With isotropic Eliashberg theory in PBEsol, we obtain for chromium aluminum carbide MAX phase a Tc (isotropic Migdal–Eliashberg) of 0.0 K. With isotropic Eliashberg theory in PBEsol, we obtain for FeYSi [P4/nmm] a Tc (isotropic Migdal–Eliashberg) of 0.4 K. With isotropic Eliashberg theory in PBEsol, we obtain for CoFe₃La₂Ge₄ [C222] a Tc (isotropic Migdal–Eliashberg) of 0.0 K.